Computed values

| Formula | Space group | System | Method | Result | measured |
|---|---|---|---|---|---|
| cubic Na3Sb | Fm-3m | +1% uniaxial strain along [001], other dimensions held | PBEsol | energy relative to the unstrained structure -0.151 meV atom⁻¹; uniaxial stress (tension positive) 0.269 GPa | - |
| SrO | No. 136 | - | r2SCAN | density 3.810 g/cm³; ⟨dNN⟩ 2.408 angstrom; a 6.628 angstrom; lattice constant c 4.111 angstrom; mean distance between the strontium site and the 4 closest atoms 2.418 angstrom | SrO (rock-salt, Fm-3m): density 5.1 g/cm³ |
| TiNa2F6 | No. 162 | - | PBEsol | formation energy from the elements -3.2 eV/atom | - |
| B2 NiAl | Pm-3m | +1.5% shear strain between [110] and [001] | LAK | electronic DOS in a window of about ±0.2 eV centered on the Fermi energy 0.435 states/eV per atom; mean Fermi velocity ⟨vF⟩ 6.693 10⁵ m/s; energy relative to the unstrained structure 1.177 meV atom⁻¹; stress in shear 2.074 GPa | - |